Crystal	Space group	Theory	Surface energy [J/m2]
Ac3AlN(100) slab	No. 221	r²SCAN	0.70